We ran r²SCAN+rVV10 on the 4-cation-layer rutile (P42/mnm) TiO2(110) slab in vacuum (1 O per face swapped for 2 Cl each, both faces, 2×1 cell of area 38 Å²) (remark: not checked against measurements; the k-mesh can miss a band edge) and found that its ionisation energy (mean of both faces) is 8.31 eV, its electron affinity (mean of both faces) is 5.88 eV and its calculated band gap (counting any surface states) is 2.42 eV. We ran DFT-r2SCAN on an In atom (bonded to 5 O; 3.41 Å from the defect) at interstitial H (charge -1; as H on metal; nearest metals Zn at 1.8 Å, In at 2.0 Å, In at 3.3 Å, In at 3.3 Å and In at 3.4 Å) in a-In-Zn-O (cation ratio In:Zn = 5:1) (remark: not checked against measurements; a learned potential made the glass; usually not the lowest form at this charge; without the cell's charged background, about 0.2 eV higher per unit of positive charge; with the core hole its sign may differ) and found that its initial-state In 1s binding-energy shift (relative to its element's mean in the defect-free film) is 0.38 eV and its initial-state In 1s binding-energy shift (relative to the same atom without the defect) is -0.05 eV. When the vacancy–N complex (V_Al–N_O) in theta-aluminum(III) oxide (charge -2, spin 1, on the Al site with 4 O at a mean 1.77 Å and the O site with 3 Al at a mean 1.83 Å, about Cs symmetry, nucleus: O with 4 Al at 1.81 to 2.09 Å, 2.44 Å from the atom with the most spin) is calculated with DFT-HSE06, the net p spin on the atom (in its PAW sphere) is 0.059 electrons. When the Zn–Ca complex (Zn_Al–Ca_Al) in AlN (aluminium nitride) (charge 0, spin 1, about C1 symmetry, nucleus: Zn with 4 N at 1.98 to 2.04 Å, part of the defect, 3.96 Å from the atom with the most spin) is calculated with r²SCAN on HSE06 geometries (remark: the isotropic part lacks core polarization), the isotropic ⁶⁷Zn hyperfine coupling a is -15.2 MHz and the axial ⁶⁷Zn hyperfine coupling b (A∥ = a + 2b) is 2.39 MHz. We ran rev-vdW-DF2 on the elementary step SiHCl3* → SiHCl2* + Cl* on CoSi2(111) (Si termination) with CH2CHCH2 pre-adsorbed at 6.3 per nm² (A = 1.12 nm²) (remark: not checked against measurements; the surface itself rearranges; the layer rearranges into a higher form than its reference, and a lower one may exist; an adsorbed state may be short-lived; the search may have missed a lower arrangement of the layer) and found that its reaction energy (each species adsorbed separately) is 1.48 eV. We ran RPBE on rescaled rev-vdW-DF2 geometries on a single Ir-for-Al substitution in the terminating Al plane of RuAl(100) (remark: the same calculation in rev-vdW-DF2 missed its lab check on pure metals) and found that its substitution energy (Ir taken from solid Ir, Al returned to solid Al) is 2.15 eV and its segregation energy (from the like site 5.8 Å deep, negative if this site is favored) is 0.05 eV. When the reaction IrCp(CO)2* → IrCp(CO)* + CO* on Ir(111) precovered with 5.6 CO per nm² (1.61 nm² cell) is calculated with r²SCAN+rVV10//rev-vdW-DF2 (remark: the same calculation in rev-vdW-DF2 missed its lab check on clean surfaces' barriers; it binds differently on the clean surface), the energy of the transition state less that on the clean surface, both relative to the gas is 0.91 eV. When the reaction Mo(PF3)6(gas) + 2 SiH3N(CH3)2(gas) ⟶ MoSi2(solid) + 6 PF3(gas) + 2 CH3NCH2(gas) + 4 H2(gas) is calculated with ωB97M-V with measured sublimation enthalpies and rev-vdW-DF2's formation energy of the solid (remark: this method missed its lab check), the reaction enthalpy at 298 K is 3.36 eV. When the reactant complex of the gas-phase ligand exchange WH2Cp2 + BCl3 → WHCp2Cl + BHCl2 (singlet state) is calculated with PW6B95-D3(BJ)//ωB97X-D3(BJ) (remark: not checked against measurements), the enthalpy at 298 K relative to the separated reactants is -41.0 kJ/mol. When the complex formed by a Si vacancy and vanadium on the Si site in 4H-carborundum (space group P6_3mc) (4H polytype, charge -1, spin 1, on the hexagonal site of Si and the quasi-cubic site of Si, about Cs symmetry, nucleus: C with 1 V at 1.77 Å and 2 Si at 1.84 Å, 3.41 Å from the atom with the most spin) is calculated with PBEsol on HSE06 geometries, the isotropic ¹³C hyperfine coupling a is 0.42 MHz, the axial ¹³C hyperfine coupling b (A∥ = a + 2b) is 1.04 MHz and the net spin on the atom (in its Voronoi cell) is 0.025 electrons. When rock salt AlN with Li on 4.17% of the cation sites and Si on 8.33% of the cation sites (stress-free, one quasi-random Al42Si4Li2N48 cell) is calculated with HSE06 on r²SCAN+rVV10 geometries (remark: not checked against measurements), the highest filled level relative to the wurtzite phase's (aligned at the anions) is 0.03 eV and the lowest empty level relative to the wurtzite phase's (aligned at the anions) is 0.43 eV. We ran HSE06 (relaxed in HSE06) on interstitial H in amorphous In2O3 (in cells of 150 atoms) (mean across samples) (remark: a learned potential made the glass; not checked against measurements; the RPA puts such levels lower in energy; some of its traps are shallow in r2SCAN, and may ionise in a larger cell) and found that its transition level below conduction band (+1/-1, between each charge's most stable site) is -1.13 eV. We ran ωB97X-D3(BJ) on the transition state of the gas-phase ligand exchange Ni(CH2CHCH2)Cp + SiH2I2 → NiCpI + SiH2ICH2CHCH2 (singlet path, step 2 of 2) and found that its magnitude of the imaginary frequency is 145 cm-1, its Ni-Si distance (additional bond between the two reactants) is 2.24 Å, its Ni-Si Mayer bond order (additional bond between the two reactants) is 0.57 and its total Hirshfeld charge on the first reactant's atoms is 0.21 e. We ran ωB97X-D3(BJ) on the gas-phase insertion SnCl2 + GeH2 → Sn(GeH2Cl)Cl (remark: the bond is only partly broken in the product) and found that its Sn-Cl distance (broken bond, in the product) is 2.73 Å, its Sn-Cl Mayer bond order (broken bond, in the product) is 0.41, its Sn-Ge distance (new bond in the product) is 2.63 Å, its Sn-Ge Mayer bond order (new bond in the product) is 0.81, its Ge-Cl distance (new bond in the product) is 2.29 Å and its Ge-Cl Mayer bond order (new bond in the product) is 0.72. When interstitial H in PbZrO3 (space group Pbam) is calculated with r²SCAN with HSE06 band edges (remark: a lower state may be missing; the carriers may be the host's own; the host's gap is unsure), the transition level above valence band (+1/-1) is 2.94 eV and the transition level below conduction band (+1/-1) is 0.92 eV. We ran r²SCAN ΔSCF on r²SCAN+rVV10 geometries on a C atom (in C11H10Co2O5; bonded to O and Co; C-O 1.14 Å, C-Co 1.72 Å) of the adsorbed product of the step CCTBA → CO* + C11H10Co2O5* (CCTBA dissociates at its Co-C bond) on adsorbate-free Pt(111) (0.94 nm⁻² coverage) (remark: its lab check passed, but had no case like this; the program warned about the relaxation's electronic state; the product may have lower forms) and found that its core-level C 1s binding energy (from the Fermi level, calibrated to one measured line) is 286.19 eV. We ran HSE06 ΔSCF on r²SCAN geometries on a Zn atom (with a share of the trapped electrons; neighbours O at 2.01, 2.07 and 2.09 Å; nearest metal Zn at 2.61 Å; 1.6 Å from the defect) at an O vacancy (charge 0; the missing O was bonded to 4 Zn; nearest metals Zn at 1.6 Å, Zn at 1.7 Å, Zn at 1.8 Å, Zn at 2.0 Å and Zn at 3.4 Å) in a-In-Zn-O (cation ratio In:Zn = 1:5) (remark: not checked against measurements; a learned potential made the glass) and found that its core-level Zn 2p binding-energy shift (relative to its element's mean in the defect-free film) is 0.20 eV. We ran r²SCAN with HSE06 band edges on S on the O site in cubic lanthanum sesquioxide (space group Ia-3) (dopant-favourable growth limit, (Δμ_S, Δμ_O) = (-5.02, -6.12) eV with respect to the elements) (remark: an unsure finite-size correction; not checked against measurements) and found that its formation energy with Fermi level at valence band top (charge +6) is -6.37 eV, its formation energy with Fermi level at valence band top (charge +5) is -4.21 eV and its formation energy with Fermi level at valence band top (charge +4) is -3.86 eV. When a shorted capacitor of wurtzite Zn0.67Mg0.33O (0001) between Al-ended RhAl(001) electrodes (8 cation planes thick, ordered alloy with zigzag chains of the rarer cation, CsCl-type RhAl strained to fit the film, single domain) is calculated with r²SCAN+rVV10 (remark: not checked against measurements; the electrode is strained by up to 5.8%; an interface reacted), the out-of-plane strain in the film's middle (relative to the bulk at the same in-plane lattice) is 0.4 %. When gaseous Mo(C4H6)(CO)2 (name: (butadiene)dicarbonylmolybdenum) is calculated with G0W0@ωB97X-D3(BJ)//ωB97X-D3(BJ) (remark: not checked against measurements), the binding energy of occupied level 7 (counted from the highest, with levels of like energy grouped) is 13.8 eV, the binding energy of occupied level 8 (counted from the highest, with levels of like energy grouped) is 14.3 eV, the binding energy of occupied level 9 (counted from the highest, with levels of like energy grouped) is 14.3 eV, the binding energy of occupied level 10 (counted from the highest, with levels of like energy grouped) is 14.9 eV, the binding energy of occupied level 11 (counted from the highest, with levels of like energy grouped) is 15.2 eV and the binding energy of occupied level 12 (counted from the highest, with levels of like energy grouped) is 17.0 eV. When the Pt interstitial in GaN (gallium mononitride) (charge +3, spin 1/2, about C1 symmetry, nucleus: Ga with 4 N at 1.82 to 2.09 Å and 1 Pt at 2.40 Å, 2.4 Å from the atom with the most spin) is calculated with PBEsol on HSE06 geometries (remark: this charge is never the stable one), the quadrupole coupling eQVzz/h of ⁶⁹Ga is -58.5 MHz and the net spin on the atom (in its Voronoi cell) is -0.002 electrons. We ran PBEsol with a finer k-mesh on r²SCAN+rVV10 geometries on a shorted metal-ferroelectric-metal structure of Pca2_1 HfO2(001) with W(110) as top and bottom electrodes (8 cation planes thick, bcc W strained to fit the film, abrupt single-domain model, polarization counted from cubic fluorite, with 1/2 N added for each outermost cation at its top interface, at the bottom electrode) (remark: the same calculation in r2SCAN+rVV10 missed its lab check; includes any change in the interface's bonding) and found that its change in the electron barrier on polarization switching (pointing away from the electrode minus toward it) is -0.52 eV. We ran r²SCAN-D4/SMD//B3LYP-D4 on the aqueous-phase peracetic acid oxidation of the Si-Ge bond in a Si(OH)F2-GeH3 cluster representing SiGe (with 3 extra water molecules treated explicitly, 1 mol L⁻¹ etchant, oxidation via a multistep mechanism) (remark: this method missed its lab check; ωB97M-V's barriers for Ge and SiGe are far above those from measured etch rates) and found that its Gibbs energy barrier at 25 °C (largest rise from the reactants or any minimum reached first) is 36.6 kJ/mol and its log10 of the Eyring rate per bond in s⁻¹ (25 °C, 1 mol/L of etchant) is 6.4. When Co on the Sn site in rutile tin(IV) oxide (space group P4_2/mnm) (charge 0, spin 1/2, about D2h symmetry, nucleus: Sn with 6 O at 2.05 to 2.08 Å, 3.15 Å from the atom with the most spin, mean of 2 alike) is calculated with DFT-HSE06 (remark: the isotropic part lacks core polarization), the principal ¹¹⁹Sn hyperfine value (smallest in size) is -19.3 MHz, the principal ¹¹⁹Sn hyperfine value (middle in size) is -20.8 MHz and the principal ¹¹⁹Sn hyperfine value (largest in size) is -23.7 MHz. When V_As + Cl near the Al2O3/In0.5Ga0.5As(001) interface with cation termination (2.0 Å from interface 1 into the In0.5Ga0.5As, whose upper (001) face is cation-terminated and abuts Al2O3) is calculated with DFT-HSE06 (remark: one site in one model), the net spin moment (charge state +1) is 1 μB, the length of the Cl atom's shortest bond, to Ga (charge state +1) is 2.433 Å, the intrinsic atomic orbital (IAO) charge of the Cl atom (charge state +1) is -0.19 e and the largest Hirshfeld spin of one atom, on In (charge state +1) is 0.37 μB. We ran a mean-field microkinetic model on r²SCAN+rVV10//rev-vdW-DF2 (worse than guessing on published processes) on thermal ALD of Mo on Mo(111) from Mo((CH3)3CN)2(N(CH3)2)2, then Al(CH3)3 (doses: 10 Pa for 2 s then 100 Pa for 10 s, with 5 s purges) (remark: this model missed its lab check; the model has no sink for the precursor's carbon, so any that stays limits growth; no growth of Mo, with solid C favoured; that may be false, as this functional puts deposition too far uphill) and found that its net Mo growth per cycle (100 °C) is 0.00 atoms/nm², its net Mo growth per cycle (200 °C) is 0.00 atoms/nm² and its net Mo growth per cycle (300 °C) is 0.00 atoms/nm². We ran HSE06 on r²SCAN geometries on a Ga atom (bonded to 4 O; 3.92 Å from the defect) at an O vacancy holding one H (charge +1; as H on metal; the missing O was bonded to 3 In and 1 Zn; nearest metals In at 2.2 Å, In at 2.3 Å, Zn at 2.5 Å, In at 2.6 Å and Ga at 3.3 Å) in non-crystalline In–Ga–Zn oxide with [In]:[Ga]:[Zn] = 4:1:1 (remark: such values missed their lab check; a learned potential made the glass) and found that its quadrupole coupling C_Q of ⁷¹Ga is 22.3 MHz. When the reaction CHOH* → HCO* + H* on Al/Cu-terminated θ-CuAl2(101) is calculated with r²SCAN+rVV10//rev-vdW-DF2 (remark: not checked against measurements; the surface itself rearranges), the reaction energy (each species adsorbed separately) is -0.75 eV. We ran DFT-r2SCAN on C dangling-bond defect with three C back-bonds near the SiO2/diamond(111) interface (0.7 Å into the diamond from interface 2, total charge 0, reaction: C• + H2 → C-H + H) (remark: one path at one site in one model; not checked against measurements) and found that its forward barrier is 0.46 eV, its reverse barrier is 0.42 eV and its reaction energy (final less initial state) is 0.03 eV. When the Y–Sn complex (Y_Hf–Sn_Hf) in monoclinic hafnium(IV) oxide (charge-state-specific ground-state geometry) is calculated with DD-r²SCAN (remark: the supercell may bias an open shell's anisotropy; not checked against measurements), the lowest principal value of the elastic dipole (positive if it expands the crystal) (charge +1, Fermi level at the valence band top) is 4.0 eV, the middle principal value of the elastic dipole (positive if it expands the crystal) (charge +1, Fermi level at the valence band top) is 16.5 eV and the highest principal value of the elastic dipole (positive if it expands the crystal) (charge +1, Fermi level at the valence band top) is 19.8 eV. When an ordered monolayer of the amine C18H39N (R-NH2 → RNH2*, R = octadecyl) on clean wurtzite ZnO(10-10) slab (4.47 molecules/nm², 3 per cell) is calculated with r²SCAN+rVV10 on rev-vdW-DF2 geometries (remark: this kind of calculation missed its lab check; such changes were mostly too negative), the change in work function on coating (the step in the vacuum level, with no band bending) is -2.57 eV. We ran r²SCAN+rVV10 on (Sc, V)-codoped t-HfO2 (P42/nmc) with dopants on 6.25% and 6.25% of cation sites, respectively (zero external stress, random alloy modelled by one Hf28Sc2V2O64 SQS) (remark: the tetragonal cell is distorted, and is tetragonal only on average) and found that its effective coordination number of Sc is 6.4, its mean bond length of Sc is 2.162 Å, its effective coordination number of Hf is 6.5, its mean bond length of Hf is 2.127 Å, its effective coordination number of V is 4.0 and its mean bond length of V is 1.747 Å.